Computed values

When Tl₄OBrF (space group P2₁/m) is calculated with r2SCAN+rVV10, the average Bader charge of Tl is 0.67 e, the average Bader charge of O is -1.18 e, the average Bader charge of Br is -0.67 e and the average Bader charge of F is -0.81 e. We ran r2SCAN on Ra₃CaPb₂O₆ (space group P3̄m1) and found that its average electron effective mass is 0.62 m₀. We ran r2SCAN+U on Bi₂MnScO₆ (space group C2/c) and found that its magnetic moment is 0.00 Bohr magnetons per atom. When Sm₂SeCl₄ (space group C2/c) is calculated with HSE06 (remark: 4f levels left out), the theoretical min. direct gap is 4.13 eV.